Calculated properties

According to DFT-LDA, the (11-20) surface of Al2PAs [R3m] (17.7 Å film) has an ionization energy of 5.64 eV. At the DFT (PBEsol) level, a (11-20) slab of HgCdSTe [R3m] (film thickness 4.4 Å) shows an ionization energy of 5.55 eV. At the DFT (PBEsol) level, a (110) slab of MgO (film thickness 8.9 Å) shows an ionization energy of 4.70 eV. In experiments on MgO (Fm-3m), the ionisation energy is 6.7 eV (MIES). According to RPBE, a (11-20) slab of In3AlP4 [P3m1] (film thickness 10.2 Å) has an ionization energy of 5.16 eV.